Calculated properties

the reaction AlCl3* → AlCl2* + Cl* on Al-terminated γ-TiAl(110) precovered with 3.7 CH3CH(CH3)O per nm², 1.37 nm² cell by optB88-vdW//rev-vdW-DF2 (remark: the same calculation in rev-vdW-DF2 missed its lab check on clean surfaces' barriers; the layer rearranges into a higher form than its reference, and a lower one may exist; the search may have missed a lower arrangement of the layer; any barrier to entering the layer is left out; no saddle, as the path falls straight to the products) → energy of the proposed path's top relative to the gas-phase reactant -1.69 eV
*SiH₂F₂ → *SiHF₂ + *H over Ir(100) by RPBE//rev-vdW-DF2 (remark: it probably has a faster way to split; no saddle, as the path falls straight to the products; a reactant or product has no intact minimum) → energy of the proposed path's top relative to the gas-phase reactant 0.10 eV
loss of one O atom from adsorbed O₃ to the Ru(0001) surface, leaving O₂* and O*, at a PF₃ precoverage of 2.9 per nm², surface cell area 1.02 nm² by optB88-vdW//rev-vdW-DF2 (remark: the same calculation in rev-vdW-DF2 missed its lab check on clean surfaces' barriers; no saddle was found on the path) → energy of the proposed path's top relative to the gas-phase reactant -0.13 eV
the reaction Co(CO)3(NO)* → Co(CO)3* + NO* on Co/Si-terminated CoSi(100) precovered with 2.6 N(CH3)2 per nm², 1.17 nm² cell by optB88-vdW//rev-vdW-DF2 (remark: the same calculation in rev-vdW-DF2 missed its lab check on clean surfaces' barriers; the layer rearranges into a higher form than its reference, and a lower one may exist; no saddle, as the path falls straight to the products; the top lies below the separated reactants or products) → energy of the proposed path's top relative to the gas-phase reactant -2.09 eV